formula, symmetry, case, method, remark, substitution energy [eV]
Co₂AlSi₂, #164, "manganese atom occupying an aluminum lattice site, substitution level 1/6", r2SCAN+rVV10, -, 0.7
ordered YSc₁.₅In₀.₅N₃, #5, "carbon atom occupying a nitrogen lattice site (site 1 of 3), substitution level 1/18", r2SCAN+D3(BJ), -, 4.0
Ba₂Au₃CuAs₄, #21, "lithium atom occupying a gold lattice site (5-fold site), substitution level 1/9", r2SCAN, -, -0.6
CaPdRuGe₂, #119, "indium atom occupying a palladium lattice site, substitution level 1/5", rev-vdW-DF2, doubtful: it includes the strain energy of another functional's geometry, 2.4
Ca3Ga2Ge4, C2/m, "Al substituting for Ge (next to 1 Ga and 2 Ge), 1 in 12", r2SCAN, -, 0.4
CoGa₅, #140, "cadmium atom occupying a gallium lattice site (2-fold site), substitution level 1/20", PBEsol, -, 0.9
tristrontium silicate, #130, "rubidium atom occupying a strontium lattice site (6-fold site), substitution level 1/12", PBEsol, -, 4.4
orthorhombic magnesium germanium nitride, -, "manganese atom occupying a germanium lattice site, substitution level 1/8", rSCAN, doubtful: it includes the strain energy of another functional's geometry, 1.1
stannite Cu₂ZnGeTe₄, -, "tin atom occupying a germanium lattice site, substitution level 1/4", SevenNet-0 (machine-learned potential), -, -0.3
D019 PuGa₃, -, "lead atom occupying a gallium lattice site, substitution level 1/18", r2SCAN, not the ground state; doubtful: it includes the strain energy of another functional's geometry, 0.5
La2Au4AgGa3, C222, "Sn substituting for Ga (4-fold site), 1 in 9", r2SCAN, -, -0.2
Zr₃RuZn₂, #164, "nickel atom occupying a zinc lattice site, substitution level 1/12", PET-OMat-S (machine-learned potential), -, -0.2
CaRu₂Ga₃, #63, "gold atom occupying a ruthenium lattice site, substitution level 1/8", PBEsol, -, -0.3
B11 TiAu, #129, "platinum atom occupying a gold lattice site, substitution level 1/16", OFR2, doubtful: it includes the strain energy of another functional's geometry, -0.7
CaMo₂Ge₂C, #123, "sulfur atom occupying a carbon lattice site, substitution level 1/4", PET-OMat-S (machine-learned potential), -, -0.9
cubic dititanium carbide, -, "arsenic atom occupying a titanium lattice site, substitution level 1/32", PET-MAD-S 1.6 (machine-learned potential), -, 2.7
Rb₂KInF₆, #87, "germanium atom occupying an indium lattice site, substitution level 1/4", PBEsol, -, 1.8
Cu₃SbS₄, #31, "germanium atom occupying a sulfur lattice site (site 3 of 3), substitution level 1/16", HSE06, doubtful: it includes the strain energy of another functional's geometry, 2.3
MgCd5Se2Te4, P3m1, "As substituting for Te (site 3 of 4), 1 in 12", PBEsol, -, 1.6
Sr₂Ti₃O₈, #12, "tantalum atom occupying a titanium lattice site (site 2 of 2), substitution level 1/6", PBEsol, -, 1.1
D019 WIr₃, -, "nickel atom occupying an iridium lattice site, substitution level 1/18", PBEsol, -, 0.5
Ti₂IrRhCo₂Al₂, #115, "copper atom occupying a cobalt lattice site (site 1 of 2), substitution level 1/8", PET-OMat-S (machine-learned potential), -, 0.7
ordered InP₀.₅As₀.₂₅Sb₀.₂₅, #82, "carbon atom occupying an arsenic lattice site, substitution level 1/5", PET-OMat-S (machine-learned potential), -, 3.2
Mg₂IrAl₃, #166, "gold atom occupying an iridium lattice site, substitution level 1/8", PBEsol, -, 1.1
Nb₃Si₂, #127, "silver atom occupying a silicon lattice site, substitution level 1/12", r2SCAN+D3(BJ)-ATM, -, 2.4
ordered ScAs₀.₅Sb₀.₅, #166, "tellurium atom occupying an antimony lattice site, substitution level 1/7", LAK, doubtful: it includes the strain energy of another functional's geometry, -0.8
La₂Sc₃, #166, "zirconium atom occupying a scandium lattice site (next to 3 La and 9 Sc), substitution level 1/21", r2SCAN, -, 0.1
CoSi₄, #152, "arsenic atom occupying a silicon lattice site (site 2 of 3), substitution level 1/24", LDA, doubtful: it includes the strain energy of another functional's geometry, 0.3
LaYRu₂Si₂, #99, "titanium atom occupying an yttrium lattice site, substitution level 1/4", r2SCAN, doubtful: it includes the strain energy of another functional's geometry, 0.9
majindeite (Mg₂Mo₃O₈), -, "bismuth atom occupying a molybdenum lattice site, substitution level 1/6", r2SCAN, doubtful: the reference from which the result counts may be unsound, 5.4
Pd4NiCuSn2, Pmmm, "Zn substituting for Ni, 1 in 4", r2SCAN, -, 0.1
W₂FeB₂, #127, "selenium atom occupying a boron lattice site, substitution level 1/12", PET-OMat-S (machine-learned potential), -, 4.7